A surface Zn atom (bonded to 4 O; 1.2 Å below the adsorbate-free surface's top heavy atom; one of 2 alike) beside the adsorbed product of the step OH* + aniline → NHPh* + H2O on hydroxylated (0001) slab of wurtzite ZnO (bridging OH: 5.6 nm⁻²) (adsorbed at a surface density of 0.92 × 10¹⁴ per cm²) was studied in HSE06 ΔSCF on r²SCAN+rVV10 geometries (remark: the slab has an unscreened polarization field; the slab's own field lowers the top's lines by roughly 0.2 eV against the substrate's; the product may have lower forms), where its Zn 2p3/2 core-level shift with respect to the substrate line equals 0.35 eV.